Li2SrSiS4 (I-42m) / DFT (r2SCAN) / hole mass (in the ab plane): 0.80 m_e / hole mass (along c): 1.2 m_e
Cr2S3 (P21/m) / DFT (r2SCAN) / hole mass (at 2° from [10−1]): 0.75 m_e / hole mass (along b): 1.8 m_e / hole mass (at 23° from [101]): 5.3 m_e
trigonal LiLuTeS (P3m1) / r2SCAN+rVV10 / hole mass (in the ab plane): 0.35 m_e / hole mass (along c): 4.0 m_e
trigonal Rb3Li2UCl9 (P-3m1) / r2SCAN+U / hole mass (in the ab plane): 11 m_e
hexagonal LiAl2(OH)6Br / r2SCAN+rVV10 / hole mass (in the ab plane): 6.5 m_e / hole mass (along c): 3.7 m_e
rhombohedral BaF3 (R-3m) / DFT (r2SCAN) / hole mass (in the ab plane): 15 m_e / hole mass (along c): 3.8 m_e
Fr2USe4 (I4/mmm) / r2SCAN+rVV10 / hole mass (in the ab plane): 0.80 m_e / hole mass (along c): 2.9 m_e
monoclinic LiAlP2Se6 (C2) / r2SCAN+rVV10 / hole mass (along b): 0.77 m_e / hole mass (at 5° from the normal to the bc plane): 1.3 m_e / hole mass (at 5° from c): 3.8 m_e